{"formula": "Mg2ScZn", "sg": "I4/mmm", "xc": "MACE-MPA-0 (machine-learned potential)", "remark": "without LO-TO splitting", "highest phonon wavenumber at q = 0 (without LO–TO splitting) [cm⁻¹]": 228}
{"formula": "Ni5Zn2As", "sg": "I4/mmm", "xc": "PET-OMat-S (machine-learned potential)", "remark": "without LO-TO splitting", "highest phonon wavenumber at q = 0 (without LO–TO splitting) [cm⁻¹]": 259}
{"formula": "Mg2Y3Au3Zn", "sg": "Amm2", "xc": "PET-OMat-S (machine-learned potential)", "remark": "without LO-TO splitting", "highest phonon wavenumber at q = 0 (without LO–TO splitting) [cm⁻¹]": 246}
{"formula": "Sr2Ir2CuSi3", "sg": "Amm2", "xc": "DFT (PBEsol)", "remark": "without LO-TO splitting", "highest phonon wavenumber at q = 0 (without LO–TO splitting) [cm⁻¹]": 406}
{"formula": "BaInAlTe4", "sg": "P4/nbm", "xc": "DFT (PBEsol)", "remark": "without LO-TO splitting", "highest phonon wavenumber at q = 0 (without LO–TO splitting) [cm⁻¹]": 312}
{"formula": "V8Mo3", "sg": "C2/m", "xc": "PET-MAD-S 1.6 (machine-learned potential)", "remark": "without LO-TO splitting", "highest phonon wavenumber at q = 0 (without LO–TO splitting) [cm⁻¹]": 269}
{"formula": "Y3Ru2Au", "sg": "P4/mmm", "xc": "DFT (PBEsol)", "remark": "without LO-TO splitting", "highest phonon wavenumber at q = 0 (without LO–TO splitting) [cm⁻¹]": 214}
{"formula": "K2MnHgCl6", "sg": "P-1", "xc": "DFT (PBEsol)", "remark": "not the ground state; without LO-TO splitting", "highest phonon wavenumber at q = 0 (without LO–TO splitting) [cm⁻¹]": 256}
{"formula": "Zr2GaC", "sg": "R3m", "xc": "DFT (PBEsol)", "remark": "without LO-TO splitting", "highest phonon wavenumber at q = 0 (without LO–TO splitting) [cm⁻¹]": 587}
{"formula": "NaLi2CrO4", "sg": "I-42m", "xc": "PET-OMat-S (machine-learned potential)", "remark": "without LO-TO splitting", "highest phonon wavenumber at q = 0 (without LO–TO splitting) [cm⁻¹]": 777}
{"formula": "Fe2Rh6B", "sg": "Fm-3m", "xc": "DFT (PBEsol)", "remark": "without LO-TO splitting", "highest phonon wavenumber at q = 0 (without LO–TO splitting) [cm⁻¹]": 678}
{"formula": "ordered Pt3Ge1.5Si0.5", "sg": "Amm2", "xc": "PET-OMat-S (machine-learned potential)", "remark": "without LO-TO splitting", "highest phonon wavenumber at q = 0 (without LO–TO splitting) [cm⁻¹]": 326}
{"formula": "Cs2Al2P2S", "sg": "C2/m", "xc": "DFT (PBEsol)", "remark": "without LO-TO splitting", "highest phonon wavenumber at q = 0 (without LO–TO splitting) [cm⁻¹]": 432}
{"formula": "Cu4Zn4Al", "sg": "I4/mmm", "xc": "PET-MAD-S 1.6 (machine-learned potential)", "remark": "without LO-TO splitting", "highest phonon wavenumber at q = 0 (without LO–TO splitting) [cm⁻¹]": 287}
{"formula": "Au3Ag2In", "sg": "Pmmn", "xc": "PET-MAD-S 1.6 (machine-learned potential)", "remark": "without LO-TO splitting", "highest phonon wavenumber at q = 0 (without LO–TO splitting) [cm⁻¹]": 145}
{"formula": "Zr3C", "sg": "R-3m", "xc": "DFT (PBEsol)", "remark": "without LO-TO splitting", "highest phonon wavenumber at q = 0 (without LO–TO splitting) [cm⁻¹]": 549}
{"formula": "Sc3RuAl3Sn2", "sg": "P-62m", "xc": "DFT (PBEsol)", "remark": "without LO-TO splitting", "highest phonon wavenumber at q = 0 (without LO–TO splitting) [cm⁻¹]": 374}
{"formula": "MgPtPdGe", "sg": "F-43m", "xc": "PET-OMAD-S (machine-learned potential)", "remark": "without LO-TO splitting", "highest phonon wavenumber at q = 0 (without LO–TO splitting) [cm⁻¹]": 286}
{"formula": "LaPdGaAl", "sg": "R3m", "xc": "DFT (PBEsol)", "remark": "without LO-TO splitting", "highest phonon wavenumber at q = 0 (without LO–TO splitting) [cm⁻¹]": 296}
{"formula": "CaPt2AlSi", "sg": "P4/nmm", "xc": "PET-OMat-S (machine-learned potential)", "remark": "without LO-TO splitting", "highest phonon wavenumber at q = 0 (without LO–TO splitting) [cm⁻¹]": 359}
{"formula": "InGa5TeSe5", "sg": "Cm", "xc": "PET-OMat-S+D3(BJ) (machine-learned potential)", "remark": "without LO-TO splitting", "highest phonon wavenumber at q = 0 (without LO–TO splitting) [cm⁻¹]": 288}
{"formula": "TiWB2", "sg": "Pmc21", "xc": "PET-OMAD-S (machine-learned potential)", "remark": "without LO-TO splitting", "highest phonon wavenumber at q = 0 (without LO–TO splitting) [cm⁻¹]": 669}
{"formula": "LaRuNiAs2", "sg": "P4/nmm", "xc": "PET-OMat-S (machine-learned potential)", "remark": "without LO-TO splitting", "highest phonon wavenumber at q = 0 (without LO–TO splitting) [cm⁻¹]": 242}
{"formula": "MgCdZnS3", "sg": "P63mc", "xc": "PET-OMAD-S (machine-learned potential)", "remark": "without LO-TO splitting", "highest phonon wavenumber at q = 0 (without LO–TO splitting) [cm⁻¹]": 393}